First-principles data

When the beta-UCdO4(010) surface (d_slab = 14.1 Å) is calculated with LDA+SOC, the CBM depth below vacuum is 5.24 eV.
We ran LDA on a neutral Sn-on-Tl antisite in TlSnCl3 (R3c) (30-atom cell) and found that its calculated max. energy gap near EF is 1.443 eV and its calculated HOMO-LUMO gap is 0.189 eV.
We ran PET-OMat-S (machine-learned potential) on MoCo2Al (Fm-3m) and found that its mean atomic volume is 12.7 Å^3/atom.
When S substituting for O (site 3 of 6) in BaV3O8 (P21/m) (1 in 32) is calculated with HSE06 (remark: doubtful), the calculated max. energy gap near EF is 2.747 eV.
When CoV2Se4 (C2/m) is calculated with r²SCAN (remark: doubtful: the average over energy may be far from the value at the Fermi level itself, and can even change the other way), the density of states within about 0.4 eV of the Fermi energy is 0.694 states/eV per atom.
When a neutral Fe monovacancy (site 2 of 2) in YFe6Ga6 (Immm) (cell size N_atoms = 26) is calculated with PBEsol+DMFT, the largest long-lived d-shell local moment in the paramagnetic state is 1.424 μB and the largest instantaneous d-shell moment m_inst is 2.151 μB.
When the SrCo2Sb2(101) surface (I4/mmm) (d_slab = 4.0 Å) is calculated with r2SCAN+rVV10, the specific surface energy is 0.84 J m⁻².
When W2Al (P-3m1) is calculated with HSE06 (remark: doubtful: it includes the strain energy of another functional's geometry), the heat of formation is -0.02 eV atom⁻¹.